Calculations on AgC6 (space group P6/mmm) (on the lattice of CuC6) with GFN1-xTB (tight binding) yield a calculated VBM–CBM gap of 0.00 eV.